According to DFT (PBEsol), Ta3V3AsP5 (Cm) has a mean interatomic distance between vanadium and its 6 nearest neighbouring atoms of 2.424 Å.
At the DFT (PBEsol) level, Hf4TaVNb2N8 (Fmm2) shows a mean interatomic distance between vanadium and its 6 nearest neighbouring atoms of 2.164 Å.